{"compound": "4H-Cu", "space_group": "P6_3/mmc, #194", "method": "r2SCAN", "remark": "doubtful: it includes the strain energy of another functional's geometry", "ΔE vs. FCC [meV/atom]": 3.63}